DFT results

With rev-vdW-DF2, we obtain for the band of the Si-O stretch of O bonded to Hf and Si (mixed with the Hf-O stretch of O bonded to Hf and Si; one mode per cell) at the reacting site after the step O-Hf(NEtMe)(OH)2* + H2O → O-Hf(OH)3* + HNEtMe (earlier: Hf(NEtMe)4 binds at O-H and loses NEtMe as HNEtMe, then H2O replaces the grafted group's NEtMe with OH, releasing HNEtMe (twice)) on α-cristobalite SiO2(101) with 4.9 single silanols per nm² (1.6 nm² cell) (remark: not checked against measurements; the product may have lower forms) an infrared intensity (per cell, field normal to the surface) of 330 km/mol.